DFT results

crystal; symmetry; system; functional; remark; result
3C-SiC; -; point defect Mo_Si, 3C polytype, charge +1, spin 1/2, about D2d symmetry, nucleus: Mo with 4 C at 1.98 Å, part of the defect and with the most spin; HSE; not checked against measurements; "⁹⁵Mo quadrupolar coupling constant CQ -5.47 MHz; EFG asymmetry parameter η 0.00"
bixbyite In2O3; Ia-3; Mo on In's site, charge +2, spin 1/2, on the In site with 6 O at a mean 2.19 Å, about C2 symmetry, nucleus: Mo with 6 O at 1.87 to 2.19 Å, part of the defect and with the most spin; DD-PBE0 on HSE06 geometries; not checked against measurements; ⁹⁵Mo quadrupolar coupling constant CQ -3.35 MHz